Calculated properties

(11-20) PbSi3C4 surface (P3m1, trigonal), 8.1 Å thick
functional: HSEsol
calculated bandgap: 0.79 eV

ordered Hf0.5Zr0.5Se2 (R-3m, rhombohedral)
functional: DFT (PBE)
formation energy per atom: -1.01 eV atom⁻¹

(10-11) Ga3Ge2 surface (R-3m, rhombohedral), 10.5 Å thick
functional: DFT (PBE)
calculated bandgap: 0.00 eV

ilmenite CdSnO3 (R-3)
functional: DFT (PBE)
formation energy per atom: -1.43 eV atom⁻¹

(11-20) Ga3PAsSb surface (P3m1, trigonal), 6.0 Å thick
functional: r2SCAN meta-GGA
electron affinity: 4.84 eV

MnFeP2Te6 (R3), sheet, 2 layers
functional: rVV10
nearest-neighbor distance averaged over all atoms: 2.538 Å
thickness t measured between outermost atomic centres: 9.347 Å
avg. interlayer spacing: 6.326 Å

ordered NaTa0.5Nb0.5S3 (R3, rhombohedral)
functional: WC
remark: doubtful: it includes the strain energy of another functional's geometry
formation energy per atom: -0.95 eV atom⁻¹

MoReSe4 (Cm)
functional: PBE+D3(BJ)
formation energy per atom: -0.40 eV atom⁻¹

alpha-quartz SiO2 (P3121), (0001) surface, 7.4 Å film
functional: HSE03
electron affinity: 4.66 eV
lab value: SiO2 (phase not stated): electron affinity = 0.9 eV

manganese selenide (MnSe) (R-3m, rhombohedral), gallium substitutional on manganese, 1/14 substitution
functional: DFT (PBE)
a: 3.819 Å
c: 9.381 Å
mean dopant–neighbour distance over the 6 closest atoms: 2.757 Å
relative variation of the volume per atom: 0.496 %

(11-20) In2AlPSb2 surface (P3m1, trigonal), 4.4 Å thick
functional: DFT-LDA
E_vac − E_VBM: 5.35 eV

(11-20) ordered CdS0.6Se0.4 surface (R3m, rhombohedral), 8.5 Å thick
functional: revPBE+D3
E_vac − E_VBM: 5.84 eV

V2Cl2FBr3, 2D sheet
functional: r2SCAN meta-GGA
remark: doubtful: the cell and its end members may not have kept one structure
mixing energy relative to isostructural V2Cl3Br3 and V2F3Br3 sheets: -40.88 meV atom⁻¹

(001) W2Mo surface (Fmmm, orthorhombic), 6.7 Å thick
functional: r2SCAN meta-GGA
remark: doubtful: it includes the strain energy of another functional's geometry
E_surf: 3.52 J/m^2

In3AlGa2Sb6 (C2, monoclinic)
functional: PBE+D3(BJ)
remark: doubtful: it includes the strain energy of another functional's geometry
formation energy per atom: -0.07 eV atom⁻¹

ordered PdSi0.5Ge0.5 (Pmc21, orthorhombic), carbon substitutional on silicon, 1/8 substitution
functional: DFT (PBE)
remark: doubtful: it includes the strain energy of another functional's geometry
substitutional energy: 4.17 eV

ordered Sn0.5Ge0.5 (P63mc, hexagonal)
functional: PET-OMat-S (machine-learned potential)
formation energy per atom: 0.03 eV atom⁻¹

ordered Hf0.5Ti0.5O2 (P21212, orthorhombic), neutral oxygen vacancy (next to 2 Hf and 1 Ti), 24-atom supercell
functional: PBE0
calculated largest spacing between adjacent energy levels near the Fermi level: 3.100 eV
calculated energy gap between occupied and unoccupied states: 1.710 eV
lab value: Hf0.5Ti0.5O2 (orthorhombic, Pbcn): optical gap = 3.42 eV (film, as deposited, indirect allowed transition, XPS Hf:Ti 0.48:0.52, optical absorption)

(0001) 2H-silicon surface, slab thickness 15.9 Å, H-passivated
functional: SevenNet-0 (machine-learned potential)
γ (relative to bulk and molecular H2): -0.062 J/m^2

hexagonal LaCl3 (P63/m), (0001) surface, 4.4 Å film
functional: PW91
remark: doubtful: it includes the strain energy of another functional's geometry
E_surf: 0.08 J/m^2

(010) ordered PtGe0.5Si0.5 surface (Pmc21, orthorhombic), 18.1 Å thick
functional: AM05
D(E) averaged from about 0.2 eV below to about 0.2 eV above E_F: 0.396 states/eV per atom

(001) Sc2InN3 surface (Immm, orthorhombic), 9.6 Å thick
functional: DFT (PBEsol)
electron affinity: 3.09 eV

Si3CGe2 (I-4m2, tetragonal), neutral germanium vacancy, 30 atoms per supercell, pure elements as reference
functional: PET-MAD-S 1.6 (machine-learned potential)
E_f: 1.02 eV

ZrTi2N3 (I4/mmm, tetragonal), neutral titanium vacancy, 30 atoms per supercell, pure elements as reference
functional: DFT (PBE)
E_f: 2.49 eV